Computed values

At the r2SCAN meta-GGA level, a S–C defect pair (S_{P}–C_{P}) in cubic InP (F-43m, cubic) (charge 0, Cs symmetry, local vibrational mode: the highest of 3, mainly a stretch of In-C) shows a harmonic isotopic shift Δν relative to ¹²C on ¹³C labeling of the defect's C atom of -20.4 cm⁻¹.

At the optB88-vdW//rev-vdW-DF2 level, the reaction Ru(cymene)* + O* → Ru(cyclo[C(CH(CH2)(CH3))CHCHC(CH3)CHCH])* + OH* on Ru(10-15) (cymene: p-cymene) (remark: this method puts whole depositions too far uphill) shows a reaction energy relative to isolated adsorbed species, without coadsorbate interactions of 0.01 eV.

According to ωB97X-D3(BJ), the gas-phase ligand exchange Ta(CH3)3Cl2 + SiH2Cl2 → Ta(CH3)2Cl3 + SiH2ClCH3 has an entropy of activation at 298 K with respect to the free reactants (singlet channel, 1 bar standard state) of -191.8 J/(mol K) and a ΔE_ZPE (singlet TS minus separated reactants) of 7.9 kJ/mol.

At the HSE06 ΔSCF on r2SCAN+rVV10 geometries level, an F atom (in C5H2F6O2; bonded to C; one of 6 alike) of reacted hexafluoroacetylacetone (enol) (turned into C6H5F6O2 (with CH3 from the slab, on Si)) on amorphous SiO2 with 4.1 Si-CH3 per nm² (coverage 0.69 per nm²) (remark: not checked against measurements; one small patch, and a learned potential made the glass; other products may be lower) shows a ΔBE(F 1s) relative to F in gas-phase hfacH with F–C bond length 1.34 Å of -1.38 eV.